DFT results

Q: What does rVV10 give for Cu$_{2}$SbNS$_{8}$ (C2)?
A: The lowest optical phonon at the zone centre (negative if imaginary) is 37.75 cm⁻¹.

Task: estimate the DFT (r2SCAN) result for GaAl2As3 (Immm).
Answer: formation energy -0.19 eV/atom

Q: What does DFT (PBEsol) give for Ba$_{2}$RhNbO$_{6}$ (barium rhodium niobium oxide) (Fm-3m)?
A: The lowest optical phonon at the zone centre (negative if imaginary) is 120.7 cm⁻¹, the mean lattice thermal conductivity at 300 K is 9.371 W/(m K) and the mean lattice thermal conductivity at 300 K with a single isotope of each element is 9.405 W/(m K).

Task: estimate the r2SCAN+SOC result for Ga$_{2}$LuAlS$_{6}$ (gallium lutetium aluminum sulfide) (R3).
Answer: volume 19.5 Å³/atom

Task: estimate the DFT-LDA result for intermetallic Ba$_{2}$MgZnAl (Cm).
Answer: volume 28.7 Å³/atom

Q: What does SevenNet-0 (machine-learned potential) give for intermetallic MoCoPt$_{2}$ (Cmcm)?
A: The shear modulus (Hill average) is 52.43 GPa, the Young's modulus (Hill average) is 146.1 GPa, the highest zone-centre vibration of the computed cell is 179.0 cm⁻¹, the energy of mixing from MoCo3 and MoPt3 in the P63/mmc structure is -30.83 meV/atom, the Poisson's ratio (Hill average) is 0.393 and the longitudinal speed of sound in a polycrystal is 4.362 km/s.

Task: estimate the PET-OMat-S (machine-learned potential) result for intermetallic TiAg (Pmma) (ε$_{biax}$ = -1.2% in the (010) plane) (remark: without LO-TO splitting).
Answer: highest zone-center phonon 214 cm-1

Q: What does r2SCAN+rVV10 give for ordered CrSe$_{1.5}$S$_{0.5}$ (Cm) (remark: doubtful: it relaxed to a cell whose proportions differ from the given one's by over 8%)?
A: The magnetic moment is 0.67 μB/atom.

Q: What does HISS give for Ag$_{2}$Fe$_{2}$SeTe$_{3}$ (C2) (remark: not the ground state)?
A: The magnetic moment is 0.75 μB/atom.

Q: What does DFT (PBEsol) give for K$_{2}$ThGeSeS$_{3}$ (Pm)?
A: The volume is 26.7 Å³/atom.

Q: What does WC give for Hf$_{2}$Ti$_{2}$CN$_{3}$ (Pmm2)?
A: The density of states within about 0.2 eV of the Fermi level is 0.359 states/eV per atom.

Task: estimate the PET-OMat-S (machine-learned potential) result for intermetallic Nb$_{10}$CoRh (C2/m) (ε$_{biax}$ = -1.5% in the (100) plane) (remark: without LO-TO splitting).
Answer: highest zone-center phonon 244 cm-1

Q: What does r2SCAN+SOC give for RbLiPtF$_{6}$ (rubidium lithium platinum fluoride) (P312)?
A: The volume is 16.5 Å³/atom.

Q: What does AM05 give for B8 BaO (ε$_{biax}$ = -1% in the (10-10) plane)?
A: The lowest optical phonon at the zone centre (negative if imaginary) is 85.28 cm⁻¹.

Q: What does DFT (PBEsol) give for C40 MoSi$_{2}$?
A: The shear modulus (Hill average) is 159.1 GPa, the Young's modulus (Hill average) is 385.0 GPa, the elastic constant C11 is 435.6 GPa, the elastic constant C12 is 80.70 GPa, the elastic constant C13 is 130.5 GPa and the elastic constant C33 is 441.8 GPa.
When MoSi2 (I4/mmm) is measured, the Young's modulus is 407 GPa (ceramic, 5% porosity). When MoSi2 (tetragonal, I4/mmm) is measured, the shear modulus is 164.8 GPa (sample density 5.991 g/cm3, about 96% dense).

Task: estimate the vdW-DF3-opt1 result for hcp Ir.
Answer: lowest optical phonon at the zone centre (negative if imaginary) 124.4 cm⁻¹